DFT results

Compound & Theory & Specific interface energy γ$_{i}$ [J/m^2] \\
\hline
Ni2Ga3 on β-Ga2O3(001) & r2SCAN & 1.53 \\
Ti$_{2}$Ga$_{3}$ on top of Ge(100) & r2SCAN & 0.79 \\